Simulation summary

## Al3YN4 (space group Cm), Al-site Re, ordered alloy, Wyckoff position 2a, coordinated by 4 N at an average distance of 1.96 Å
r²SCAN results
nearest-neighbour Re–N distance, charge state +4: 1.81 Å
Δr(Re) from the lattice site, q = +4: 0.08 Å
nearest-neighbour Re–N distance, charge state +3: 1.83 Å
Δr(Re) from the lattice site, q = +3: 0.08 Å
nearest-neighbour Re–N distance, charge state +2: 1.85 Å
Δr(Re) from the lattice site, q = +2: 0.10 Å